DFT results

reaction Ru(dmbd)(CO)3* → Ru(CH3C(CH)C(CH2)CH3)(CO)3* + H* on Ru(0001) precovered with 10.1 H per nm², 1.59 nm² cell, dmbd: 2,3-dimethylbutadiene / harmonic transition-state theory on rev-vdW-DF2 (remark: this method missed its lab check on clean surfaces' barriers; a ligand is bound by another atom than usual; the search may have missed a lower arrangement of the layer; may be too fast, as any rise to the separated fragments isn't counted) / log10 of the forward rate constant in s⁻¹ at 200 °C: 7.8 / log10 of the forward rate constant in s⁻¹ at 300 °C: 8.8 / log10 of the forward rate constant in s⁻¹ at 400 °C: 9.5
RuCl2* + H* → RuCl* + HCl* on RuAl(110) (Al/Ru termination) / harmonic transition-state theory on rev-vdW-DF2 (remark: this method missed its lab check on barriers; the barrier may be too low, as DFT didn't follow the whole path; the saddle is mainly another motion than the bond's breaking) / log10 of the site-normalized forward rate constant in s⁻¹ at unit coverages, 200 °C: -8.1 / log10 of the site-normalized forward rate constant in s⁻¹ at unit coverages, 300 °C: -4.1 / log10 of the site-normalized forward rate constant in s⁻¹ at unit coverages, 400 °C: -1.4 / common logarithm of the rate constant of the back reaction in s⁻¹ per site, at 300 °C and unit coverages: 6.6
RhCl(CO)2* → Rh(CO)2* + Cl* on Rh(100) / harmonic transition-state theory on optB88-vdW//rev-vdW-DF2 (remark: the same calculation in rev-vdW-DF2 missed its lab check on barriers; it probably has a faster way to split) / log10 of the forward rate constant in s⁻¹ at 200 °C: 11.4 / log10 of the forward rate constant in s⁻¹ at 300 °C: 11.5 / log10 of the forward rate constant in s⁻¹ at 400 °C: 11.7 / common logarithm of the rate constant of the back reaction in s⁻¹ per site, at 300 °C and unit coverages: 7.6 / log10 of the reactive sticking coefficient at 300 °C: 0.0
bond-breaking step HCOOH* → CHOH* + oxygen adatom on molybdenum (321) with a preadsorbed C6H6 density of 1.2 nm⁻², 1.67 nm² cell / harmonic transition-state theory on rev-vdW-DF2 (remark: this method missed its lab check on clean surfaces' barriers) / log10 of the forward rate constant in s⁻¹ at 200 °C: 8.1 / log10 of the forward rate constant in s⁻¹ at 300 °C: 8.9 / log10 of the forward rate constant in s⁻¹ at 400 °C: 9.5 / common logarithm of the rate constant of the back reaction in s⁻¹ per site, at 300 °C and unit coverages: -1.7
the reaction CHCCHCCH* → CHCCHCC* + H* on Ir(100) / harmonic transition-state theory on optB88-vdW//rev-vdW-DF2 (remark: the same calculation in rev-vdW-DF2 missed its lab check on barriers) / log10 of the forward rate constant in s⁻¹ at 200 °C: 3.5 / log10 of the forward rate constant in s⁻¹ at 300 °C: 5.3 / log10 of the forward rate constant in s⁻¹ at 400 °C: 6.5 / common logarithm of the rate constant of the back reaction in s⁻¹ per site, at 300 °C and unit coverages: 6.8